With optB88-vdW//rev-vdW-DF2, we obtain for the reaction Ru(tmm)(CO)3* → Ru(tmm)(CO)2* + CO* on Ru(0001) precovered with 7.5 CO per nm² (1.59 nm² cell, tmm: trimethylenemethane) (remark: the same calculation in rev-vdW-DF2 missed its lab check on clean surfaces' barriers; an earlier saddle may be higher; the clean surface's value is doubtful) a change in transition-state energy from the clean surface, with both energies relative to the gas of 0.75 eV.

Calculations on the surface reaction MoO2I2(ads) + Si(ads) → MoO2I(ads) + SiI(ads) on Mo(110) bearing 10.7 preadsorbed Si per nm² (1.12 nm² cell) with rev-vdW-DF2 (remark: this method missed its lab check on clean surfaces' barriers; a lower path, on which other bonds change too, may exist; only an estimate, as no saddle converged; a reactant or product has no intact minimum; further bonds break past the saddle) yield a change in transition-state energy from the clean surface, with both energies relative to the gas of 2.60 eV.